| Formula | Case | Method | Remark | Minimum In-Cu distance between adsorbate In and surface Cu [angstrom] | Maximum change in In–C bond length upon adsorption [angstrom] |
|---|---|---|---|---|---|
| InMe3 adsorbed on bare Cu(111) | coverage 1.14 per nm², intact | r2SCAN+rVV10 | at best metastable, as a reacted form is lower in r2SCAN+rVV10 | 2.81 | 0.047 |